DFT results

* Ni3In2Te2 [#12], (100) biaxial strain, ε = +0.5%: r²SCAN length of lattice vector a 12.25 angstrom, b 3.972 angstrom, cell length c 6.442 angstrom, calculated density 8.044 g/cm^3, average nearest-neighbour interatomic distance 2.549 angstrom, distance from indium to the closest atom in its first coordination shell 2.667 angstrom
* La3Ag3Sb4 [#220]: HSE calculated minimum direct band gap 0.905 eV
* In2AsSb [#129], relaxed from P4/nmm: HSE (remark: doubtful: it includes the strain energy of another functional's geometry) formation energy 0.0 eV atom⁻¹
* Ag2GeS2Te [Imm2], +1.5% shear strain between [001] and [100]: r²SCAN E_strain 0.294 meV/atom, stress in shear 0.252 GPa
* γ-InSe [R3m], -2.4% biaxial strain in the (10-10) plane: HSE06+D3 calculated minimum direct band gap 1.165 eV, E_strain 5.493 meV/atom, average in-plane stress (tensile positive) -1.263 GPa; vs measured: unstrained InSe (rhombohedral, R3m): smallest direct gap = 1.35 eV
* Mg4S2SeTe [P3m1]: MACE-MPA-0 (machine-learned potential) formation energy -1.2 eV atom⁻¹
* Cd5Hg2STe6 [#8]: r²SCAN calculated VBM–CBM gap 0.6 eV
* ZnO (zinc oxide) [#156], +2.4% [11-20] uniaxial strain: DD-RSH-CAM calculated VBM–CBM gap 3.2 eV; vs measured: unstrained ZnO (phase not stated): band gap = 3.2 eV (near room temperature)
* Co3PdPt2 [Amm2]: PET-OMat-S (machine-learned potential) volume 13 Å³/atom
* ScPt2Zn [Fm-3m]: HSE12s volume 16 Å³/atom
* InB3N2P2 [#6]: GFN1-xTB (tight binding) (remark: doubtful: it relaxed to a cell whose proportions differ from the given one's by over 8%) volume 14 Å³/atom
* Mg2PAs3 [Cmc21]: PET-MAD-S 1.6 (machine-learned potential) bulk modulus 54 GPa
* TaSnSi6C4Ge4 [#38]: HSE (remark: doubtful: it includes the strain energy of another functional's geometry) formation energy 0.4 eV atom⁻¹
* Pu2SOF2 [P-4m2], P-4m2 order with 100% unlike pairs: r²SCAN volume 18 Å³/atom
* Zr5NbC2As2 [#38], in the Ti5NbC2As2 lattice: r²SCAN average nearest-neighbour interatomic distance 2.233 angstrom, average nearest-neighbor distance at the 2-coordinate Zr site 2.195 angstrom
* TiCoCu [#107]: GGA-PBEsol net magnetization 0.1 μB/atom